Compound & Symmetry & Case & Theory & Remark & Result \\
\hline
bare anatase TiO2(101) & - & reaction SiH2Cl2 → SiH2Cl* + Cl* (dissociative adsorption), 1.16 nm² cell & HSE06-D3(BJ)//r2SCAN+rVV10 & not checked against measurements; other bonds change too & reaction energy (from the separated reactants to the product) -1.55 eV \\
θ-Al2O3 & C2/m & Hf on Al's site next to N on O's site, charge -1, spin 1/2, on the Al site with 6 O at a mean 1.93 Å and the O site with 4 Al at a mean 1.93 Å, about Cs symmetry, nucleus: O with 2 Al at 1.75 to 1.80 Å and 1 Hf at 2.04 Å, 2.04 Å from the atom with the most spin, mean of 2 alike & hybrid DFT (HSE06) & - & principal ¹⁷O hyperfine value (smallest in size) -26.9 MHz; principal ¹⁷O hyperfine value (middle in size) -27.4 MHz; principal ¹⁷O hyperfine value (largest in size) -51.6 MHz; core-polarization part of the isotropic ¹⁷O hyperfine coupling 4.80 MHz \\